According to MEAM (force field), V11Co [Immm] has a bulk modulus of 158 GPa.
According to GGA-PBEsol, Ga4Si2TeSe [I-4] has an energy of formation of -0.15 eV per atom.
At the HSE level, a zinc dopant on a germanium site (Zn$_{\mathrm{Ge}}$) in ordered Hf$_{0.5}$Ti$_{0.5}$Ge$_{0.25}$Si$_{1.75}$ [C2] (1 in 4) shows a substitution energy of 0.94 eV.
According to SevenNet-l3i5 (machine-learned potential), a fluorine dopant on an oxygen site (F$_{\mathrm{O}}$) (next to 2 Ge and 1 Pd) in a sheet of Pd$_{2}$GeO$_{6}$ (1 in 30) has a substitution energy of -1.75 eV.
At the sX-LDA level, CdHg$_{2}$Se$_{2}$Te(1 1 0) surface [Cmc2$_{1}$] (13.2 Å film) shows a computed band gap of 1.17 eV.
According to DFT-LDA, a nickel dopant on a gold site (Ni$_{\mathrm{Au}}$) in Pd$_{2}$AuIn [P4/mmm] (1 in 8) has a density of states within about 0.4 eV of the Fermi level of 0.375 states/eV per atom.
At the GGA-PBEsol level, Hf$_{2}$CuGa$_{2}$ [P4/mbm] shows an energy of formation of -0.44 eV per atom.
According to HSE, a silver dopant on an iridium site (Ag$_{\mathrm{Ir}}$) in Mg$_{3}$Y$_{3}$Ir$_{2}$Al [P31m] (1 in 6) has a density of states within about 0.4 eV of the Fermi level of 0.525 states/eV per atom.
According to GAM, Cr$_{2}$GaN(11-20) surface [R3m] (8.5 Å film) (remark: doubtful: differences from other cells or methods may come from unequal k-meshes, smearings or other settings) has a largest spin moment on one atom of 2.773 μB.
At the GGA-PBEsol level, Ag substituting for Pt in LaPt4Au8 [I4/mmm] (6.25% Ag) shows a density of states within about 0.4 eV of the Fermi level of 0.424 states/eV per atom.
At the GGA-PBEsol level, the (112̄0) surface of Nb₃WCN₃ [P3m1] (7.3 Å thick layer) shows a surface energy of 3.35 J/m².
According to DFT-LDA, neutral hydrogen at an interstitial site (H$_{\mathrm{i}}$) in BaZrSiO$_{5}$ [C2/c] (32-atom cell) (remark: doubtful: differences from other cells or methods may come from unequal k-meshes, smearings or other settings) has a largest spin moment on one atom of 0.276 μB.